{"compound": "cubic boron monoarsenide", "space_group": "F-43m", "system": "Sb on the As site, neutral", "method": "r2SCAN + T-matrix and Boltzmann transport", "remark": "this method missed its lab check", "defect concentration for a 10% reduction in lattice thermal conductivity at room temperature [cm^-3]": 9.3e+17, "defect concentration for a 50% reduction in lattice thermal conductivity at room temperature [cm^-3]": 1e+19}
{"compound": "rhombohedral LaAlO3", "space_group": "R-3c", "system": "Cl on O's site", "method": "DFT-r2SCAN", "net atomic charge of Cl from Bader analysis, defect charge state +1 [e]": -0.84}